DFT results

Compound; Symmetry; System; Functional; Remark; Result
Ir₂AuZn₃; P4/mmm; Zn-site Mg (Mg_Zn) (next to 4 Au, 4 Ir and 6 Zn), on 1 of 12 sublattice sites; optB88-vdW; -; density of states within about 0.4 eV of the Fermi level 0.350 states/eV per atom
Hf₂TiCrN₄; I4̄m2; neutral Cr vacancy (V_Cr), calculated in a cell of 32 atoms; N12; doubtful; "density of states within about 0.4 eV of the Fermi level 0.368 states/eV per atom; spin polarisation near the Fermi level 10.88 %; net spin moment of the cell 2.999 μB; largest spin moment on one atom 2.478 μB"